Simulation summary

Compound & Space group & System & observed & Theory & Theoretical band gap [eV] \\
\hline
GaB$_5$N$_5$P & P3m1, #156 & - & - & PBE+D3(BJ) & 0.00 \\
fluorite-type purple plague & - & +1% uniaxial strain parallel to [111] & unstrained AuAl2 (Fm-3m): band gap = 0 eV (a metal, no gap) & r2SCAN meta-GGA & 0.00 \\
OsSnSe & Pmn2$_1$, #31 & - & - & DFT (PBEsol) & 0.56 \\
YGe$_2$InTe$_5$ & P3m1, #156 & - & - & DFT-LDA & 0.17 \\
rock-salt lead telluride & - & - & band gap = 0.32 eV (rock salt, 300 K) & GW (G0W0 from PBE) & 1.16 \\
aluminum sulfide & R-3c, #167 & - & Al2S3 (α, P61): band gap = 4.1 eV (300 K) & HSE06@PBE & 3.35 \\
ordered CaZrS$_{0.5}$Se$_{2.5}$ & Amm2, #38 & - & - & DFT (PBE) & 0.00 \\
Sb4TeSe & P-3m1 & +0.75% uniaxial strain along [0001] & - & DFT (PBEsol) & 0.00 \\
InGa$_3$Al$_2$As$_6$ & C2, #5 & strained +1.8% in shear between [001] and [010] & - & HSE06@PBE & 1.12 \\
vacancy-ordered double perovskite cesium hexachloroplumbate(IV) & - & +0.75% uniaxial strain parallel to [111] & - & HSE06@PBE & 2.55 \\
chromium sulfide bromide & - & 2D sheet, uniaxial strain of +2.4% in the sheet plane, transverse to the shortest primitive vector, no Poisson relaxation & - & DFT (PBE) & 0.42 \\
cubic strontium hafnate & Pm-3m, #221 & - & band gap = 6.1 eV (cubic perovskite) & DFT (PBE) & 3.73 \\
ordered Ga$_{0.4}$Al$_{0.6}$P$_{0.2}$Sb$_{0.8}$ & R3m, #160 & +1% isotropic strain within the (0001) plane & - & revTPSS & 0.15 \\
ordered Sn$_{0.25}$Si$_{0.75}$C & Amm2, #38 & - & - & r2SCAN meta-GGA & 1.14 \\
ordered W$_{0.5}$Mo$_{0.5}$O$_3$ & P4mm, #99 & at 6 GPa & - & DFT (PBE) & 0.18 \\
ordered MoS$_{1.5}$Te$_{0.5}$ & P3m1, #156 & - & - & GW (G0W0 from PBE) & 0.71 \\